Task: estimate the HSE result for Cd3SSeTe (P3m1).
Answer: calculated largest spacing between adjacent energy levels near the Fermi level 0.817 eV and calculated highest occupied to lowest unoccupied eigenvalue gap 0.817 eV

Task: estimate the HSE06@PBE result for N substituting for P (next to 2 Al and 2 Ga) in AlGa2P2As (Imm2) (1 in 10).
Answer: calculated largest spacing between adjacent energy levels near the Fermi level 1.746 eV and calculated highest occupied to lowest unoccupied eigenvalue gap 1.746 eV

Experiment gives undoped SiO2 (quartz, P3121) a band gap of 9.0 eV (approximate).
Task: estimate the HSE06@PBE result for a neutral missing O atom (v$_{O}$) in alpha-quartz silica (periodic cell with 27 atoms).
Answer: calculated largest spacing between adjacent energy levels near the Fermi level 6.960 eV and calculated highest occupied to lowest unoccupied eigenvalue gap 6.960 eV

Task: estimate the mBJ result for Ge$_{2}$N$_{2}$O (Cmc2$_{1}$, orthorhombic).
Answer: calculated largest spacing between adjacent energy levels near the Fermi level 3.961 eV and calculated highest occupied to lowest unoccupied eigenvalue gap 3.961 eV

Task: estimate the GGA-PBE result for neutral interstitial H (H$_{i}$) in GeHf$_{5}$N$_{8}$ (I-4, tetragonal) (periodic cell with 28 atoms).
Answer: calculated largest spacing between adjacent energy levels near the Fermi level 1.772 eV and calculated highest occupied to lowest unoccupied eigenvalue gap 0.000 eV

Q: What does r²SCAN give for a neutral Li-on-Ag antisite in LiAgO (P-42m) (24-atom cell)?
A: The calculated largest spacing between adjacent energy levels near the Fermi level is 1.265 eV and the calculated highest occupied to lowest unoccupied eigenvalue gap is 1.265 eV.

In the lab, Mg0.5Zn0.5O (alloy) shows a band gap of 4.5 eV (film, metastable solid solution).
Task: estimate the PBE+rVV10L result for Ga incorporated on the Zn sublattice (Ga$_{Zn}$) in ZnMgO$_{2}$ (Cmmm, orthorhombic) (+1.6% biaxial strain in the (001) plane ({001} in the parent tetragonal cell), 1/8 doping).
Answer: calculated largest spacing between adjacent energy levels near the Fermi level 1.717 eV and calculated highest occupied to lowest unoccupied eigenvalue gap 0.000 eV

Task: estimate the HSE06@PBE result for a neutral S interstitial in Sn4S7Se (R3m) (24-atom cell).
Answer: calculated largest spacing between adjacent energy levels near the Fermi level 1.067 eV and calculated highest occupied to lowest unoccupied eigenvalue gap 1.067 eV

Task: estimate the GGA-PBE result for I incorporated on the Te sublattice (I$_{Te}$) (site 1 of 2) in Zn$_{5}$Se$_{2}$Te$_{3}$ (F222, orthorhombic) (1 out of 9).
Answer: calculated largest spacing between adjacent energy levels near the Fermi level 0.759 eV and calculated highest occupied to lowest unoccupied eigenvalue gap 0.000 eV

Q: What does LDA give for phenacite-type germanium nitride?
A: The calculated largest spacing between adjacent energy levels near the Fermi level is 2.263 eV and the calculated highest occupied to lowest unoccupied eigenvalue gap is 2.263 eV.

Measurements on undoped GaN (zincblende, F-43m) find a band gap of 3.3 eV (0 K, direct).
Q: What does AM05 give for Si substituting for Ga in zinc-blende GaN (F-43m) (1 in 16)?
A: The calculated largest spacing between adjacent energy levels near the Fermi level is 1.891 eV and the calculated highest occupied to lowest unoccupied eigenvalue gap is 0.000 eV.

In the lab, undoped GeO2 (rutile, P42/mnm) shows a band gap of 4.68 eV.
Task: estimate the HSE06@PBE result for Ag incorporated on the Ge sublattice (Ag$_{Ge}$) in germanium dioxide (GeO$_{2}$) (I4$_{1}$/amd, tetragonal) (1 out of 10) (remark: doubtful).
Answer: calculated largest spacing between adjacent energy levels near the Fermi level 1.556 eV

Q: What does GGA-PBEsol give for Al$_{3}$GaIn$_{2}$P$_{6}$ (Cm, monoclinic)?
A: The calculated largest spacing between adjacent energy levels near the Fermi level is 1.381 eV and the calculated highest occupied to lowest unoccupied eigenvalue gap is 1.381 eV.

Q: What does BLYP+D3 give for sodium bifluoride (NaHF$_{2}$) (I4/mcm, tetragonal)?
A: The calculated largest spacing between adjacent energy levels near the Fermi level is 6.973 eV and the calculated highest occupied to lowest unoccupied eigenvalue gap is 6.973 eV.

Measurements on undoped ZnS (4H, P63mc) find a band gap of 3.85 eV.
Task: estimate the LDA result for Ga incorporated on the Zn sublattice (Ga$_{Zn}$) (site 2 of 2) in 4H-zinc sulfide (P6$_{3}$mc, hexagonal) (+1.6% (0001) epitaxial strain, dopant fraction 1/16) (remark: doubtful: the moment doesn't fit the electron count, so bands are partly filled on this k-mesh).
Answer: calculated largest spacing between adjacent energy levels near the Fermi level 1.416 eV and calculated highest occupied to lowest unoccupied eigenvalue gap 0.000 eV

Q: What does GGA-PBEsol give for Cl substituting for O in calcite CaCO3 (R-3c) (1 in 24)?
A: The calculated largest spacing between adjacent energy levels near the Fermi level is 2.615 eV and the calculated highest occupied to lowest unoccupied eigenvalue gap is 1.186 eV.

Q: What does LDA give for a neutral missing Ge atom (v$_{Ge}$) in SnGeO$_{4}$ (P2/c, monoclinic) (periodic cell with 24 atoms)?
A: The calculated largest spacing between adjacent energy levels near the Fermi level is 1.200 eV and the calculated highest occupied to lowest unoccupied eigenvalue gap is 0.000 eV.

Task: estimate the PBE0@PBE result for a neutral Al-on-Ga antisite defect (Al$_{Ga}$) in GaAlN$_{2}$ (R-3m, rhombohedral) (periodic cell with 28 atoms).
Answer: calculated largest spacing between adjacent energy levels near the Fermi level 4.323 eV and calculated highest occupied to lowest unoccupied eigenvalue gap 4.323 eV

Measurements on LiTaO3 (R3c) find a band gap of 4.6 eV.
Task: estimate the GGA-PBE result for ilmenite-type LiTaO3 (R-3).
Answer: calculated largest spacing between adjacent energy levels near the Fermi level 4.415 eV and calculated highest occupied to lowest unoccupied eigenvalue gap 4.415 eV

Task: estimate the r²SCAN result for kieserite-type MgH$_{2}$SeO$_{5}$.
Answer: calculated largest spacing between adjacent energy levels near the Fermi level 4.374 eV and calculated highest occupied to lowest unoccupied eigenvalue gap 4.374 eV

As measured, AlP (F-43m) has a band gap of 2.45 eV (300 K, indirect).
Q: What does HSE give for B3 aluminum phosphide?
A: The calculated largest spacing between adjacent energy levels near the Fermi level is 2.350 eV and the calculated highest occupied to lowest unoccupied eigenvalue gap is 2.350 eV.

Task: estimate the PBE+D4 result for Se substituting for Cl (site 2 of 2) in K4Na4AsPCl2 (Pm) (1 in 4).
Answer: calculated largest spacing between adjacent energy levels near the Fermi level 0.245 eV and calculated highest occupied to lowest unoccupied eigenvalue gap 0.000 eV

Measurements on unstrained BP (zinc blende, F-43m) find a band gap of 2.0 eV.
Q: What does HSE03 give for boron phosphide (BP) (I-4m2, tetragonal) (+1.6% biaxial strain in the (001) plane)?
A: The calculated largest spacing between adjacent energy levels near the Fermi level is 1.489 eV and the calculated highest occupied to lowest unoccupied eigenvalue gap is 1.489 eV.

Q: What does r²SCAN give for Ga incorporated on the Pb sublattice (Ga$_{Pb}$) in TiHfPb$_{2}$O$_{6}$ (P4mm, tetragonal) (1 out of 6) (remark: doubtful)?
A: The calculated largest spacing between adjacent energy levels near the Fermi level is 1.251 eV.

Q: What does GGA-PBE give for a sheet of BiSbSTe2?
A: The calculated largest spacing between adjacent energy levels near the Fermi level is 0.839 eV and the calculated highest occupied to lowest unoccupied eigenvalue gap is 0.839 eV.

Task: estimate the HSE result for a neutral As vacancy (site 2 of 3) in Al3PAs2 (C222) (24-atom cell).
Answer: calculated largest spacing between adjacent energy levels near the Fermi level 0.539 eV and calculated highest occupied to lowest unoccupied eigenvalue gap 0.000 eV

Q: What does HSE06@PBE give for KNbO3 (Amm2) (under -1% of biaxial strain in the (100) plane)?
A: The calculated largest spacing between adjacent energy levels near the Fermi level is 3.695 eV and the calculated highest occupied to lowest unoccupied eigenvalue gap is 3.695 eV.

In experiments on Ga0.75Al0.25As (alloy, F-43m), the band gap is 1.81 eV (film, 300 K, direct, reflectivity).
Q: What does HSE give for a neutral As vacancy (next to 2 Al and 2 Ga) in Ga3AlAs4 (Amm2) (32-atom cell)?
A: The calculated largest spacing between adjacent energy levels near the Fermi level is 0.645 eV, the calculated highest occupied to lowest unoccupied eigenvalue gap is 0.000 eV, the total spin magnetic moment of the cell is 0.998 μB and the max. atomic spin moment m$_{s}$ is 0.072 μB.

Task: estimate the PBE0 result for Mn substituting for Li (site 1 of 2) in Li2TaNbO6 (R3) (1 in 8).
Answer: calculated largest spacing between adjacent energy levels near the Fermi level 3.067 eV, calculated highest occupied to lowest unoccupied eigenvalue gap 0.000 eV, total spin magnetic moment of the cell 4.002 μB and max. atomic spin moment m$_{s}$ 4.518 μB

Measurements on HfTiO4 (orthorhombic, Pbcn) find an optical gap of 3.42 eV (film, annealed, indirect allowed transition, XPS Hf:Ti 0.38:0.62, optical absorption).
Task: estimate the GGA-PBE result for hafnium titanate (HfTiO$_{4}$) (C2/m, monoclinic).
Answer: calculated largest spacing between adjacent energy levels near the Fermi level 2.755 eV and calculated highest occupied to lowest unoccupied eigenvalue gap 2.755 eV

When undoped WO3 (P21/c) is measured, the band gap is 2.7 eV.
Task: estimate the AM05 result for Ta incorporated on the W sublattice (Ta$_{W}$) in cubic tungsten trioxide (25% Ta doping).
Answer: calculated largest spacing between adjacent energy levels near the Fermi level 1.089 eV and calculated highest occupied to lowest unoccupied eigenvalue gap 0.000 eV

Task: estimate the PBE0@PBE result for Si incorporated on the Ge sublattice (Si$_{Ge}$) in In$_{2}$ZnGeO$_{6}$ (R-3, rhombohedral) (1 out of 4).
Answer: calculated largest spacing between adjacent energy levels near the Fermi level 3.531 eV and calculated highest occupied to lowest unoccupied eigenvalue gap 3.531 eV